Calculated properties

[HSEsol] (010) monoclinic CdPbOCl₂ surface (P2₁/c), 12.0 Å thick layer: ionisation energy = 7.88 eV
[r2SCAN] tetragonal GaIrO₄ (I4₁md), O-site C (next to 2 Ga and 1 Ir), 6.25% C substitution: cell parameter a = 6.386 Å, c-axis length = 6.164 Å, per-atom volume change ΔV/V_0 = 1.957 %
[PBEsol] orthorhombic ordered Cd₀.₇₅Hg₀.₂₅Se₀.₅Te₀.₅ (Amm2): Voigt–Reuss–Hill shear modulus = 13.99 GPa, E_Hill = 38.10 GPa, Poisson's ratio (Hill) = 0.362
[PBEsol] (100) tetragonal Ni₂YSb₂ surface (P4/nmm), 8.7 Å thick layer: electronic density of states near the Fermi level (within about 0.2 eV) = 0.568 states/eV per atom
[PET-MAD-S 1.6 (machine-learned potential)] tetragonal SnVTi (I4/mmm) (remark: without LO-TO splitting): highest optical phonon frequency at Γ = 284 cm^-1
[PBEsol] Cu5In (P-62m), Sn substituting for In, 1 in 6: electronic density of states near the Fermi level (within about 0.4 eV) = 0.299 states/eV per atom
[r2SCAN] orthorhombic ordered Cd₀.₂₅Zn₀.₇₅Se₀.₂₅S₀.₅Te₀.₂₅ (Imm2): mean atomic volume = 23.9 Å³ per atom
[PBEsol] (110) monoclinic MoW₅ surface (C2/m), 6.0 Å thick layer: specific surface energy = 4.11 J/m^2